First-principles data

amorphous InGaZnO_x (In/Ga/Zn molar ratio 2/1/1), O atom (neighbours Zn at 2.01 Å (which has 4 O), In at 2.16 Å (5 O), In at 2.23 Å (5 O), In at 2.31 Å (6 O); 2.75 Å from the defect) at an O vacancy with one H 2.3 Å away (charge 0; as H on metal; the missing O was bonded to 4 In; the metals nearest to the vacant site are In at 1.9 Å, In at 2.3 Å, In at 2.6 Å, In at 2.8 Å and In at 3.5 Å) by r²SCAN (remark: not checked against measurements; a learned potential made the glass; this form is never the stable one in HSE06) => one-third of the trace of the ¹⁷O hyperfine tensor -37.9 MHz, ¹⁷O hyperfine principal value (smallest in magnitude) -31.9 MHz, oxygen-17 principal hyperfine parameter A of intermediate magnitude -32.6 MHz, largest-magnitude principal component of the oxygen-17 hyperfine interaction -49.1 MHz
a-InGaO (In:Ga = 1:1), O atom (neighbours Ga at 1.95 Å (which has 5 O), Ga at 2.11 Å (4 O), In at 2.18 Å (4 O), In at 2.32 Å (6 O); 2.69 Å from the defect) at an O vacancy with one H 3.1 Å away (charge 0; as H on metal; the missing O was bonded to 1 In and 2 Ga; the metals nearest to the vacant site are Ga at 1.9 Å, Ga at 2.2 Å, In at 2.2 Å, Ga at 2.6 Å and Ga at 3.5 Å) by LAK on r2SCAN geometries (remark: not checked against measurements; a learned potential made the glass; it may ionize in a larger cell; this form is never the stable one in HSE06) => one-third of the trace of the ¹⁷O hyperfine tensor -126 MHz, ¹⁷O hyperfine principal value (smallest in magnitude) -110 MHz, oxygen-17 principal hyperfine parameter A of intermediate magnitude -110 MHz, largest-magnitude principal component of the oxygen-17 hyperfine interaction -158 MHz
amorphous InGaZnO_x (In/Ga/Zn molar ratio 1/1/2), O atom (neighbours Zn at 2.04 Å (which has 5 O), Zn at 2.06 Å (4 O), In at 2.08 Å (4 O), In at 2.33 Å (6 O); 2.31 Å from the defect) at an O vacancy with one H 4.3 Å away (charge 0; as H on metal; the missing O was bonded to 2 In and 2 Zn; the metals nearest to the vacant site are Zn at 1.9 Å, In at 2.1 Å, Zn at 2.2 Å, Zn at 2.6 Å and Zn at 3.2 Å) by LAK on r2SCAN geometries (remark: not checked against measurements; a learned potential made the glass; it may ionize in a larger cell; this form is never the stable one in HSE06) => one-third of the trace of the ¹⁷O hyperfine tensor -43.0 MHz, ¹⁷O hyperfine principal value (smallest in magnitude) -33.2 MHz, oxygen-17 principal hyperfine parameter A of intermediate magnitude -33.3 MHz, largest-magnitude principal component of the oxygen-17 hyperfine interaction -62.4 MHz
a-InZnO (In:Zn = 2:1), O atom (neighbours Zn at 1.97 Å (which has 4 O), In at 2.09 Å (3 O), In at 2.31 Å (6 O), In at 2.40 Å (5 O); 3.37 Å from the defect) at an O vacancy with one H 2.7 Å away (charge 0; as H on metal; the missing O was bonded to 3 In; the metals nearest to the vacant site are In at 1.7 Å, Zn at 2.4 Å, In at 2.5 Å, Zn at 2.5 Å and Zn at 3.2 Å) by r²SCAN (remark: not checked against measurements; a learned potential made the glass; the structure isn't a minimum in HSE06; it may ionize in a larger cell; this form is never the stable one in HSE06) => one-third of the trace of the ¹⁷O hyperfine tensor -25.4 MHz, ¹⁷O hyperfine principal value (smallest in magnitude) -12.7 MHz, oxygen-17 principal hyperfine parameter A of intermediate magnitude -12.8 MHz, largest-magnitude principal component of the oxygen-17 hyperfine interaction -50.7 MHz